Compound, Space group, System, Theory, Remark, Maximum zone-center phonon frequency (no LO-TO splitting) [cm⁻¹]
monoclinic ordered Ga₀.₂₅In₀.₇₅As, P2/m, at 3 GPa, PET-OMAD-S (machine-learned potential), without LO-TO splitting, 203
orthorhombic NbHfSi, Ima2, -, r2SCAN, without LO-TO splitting, 380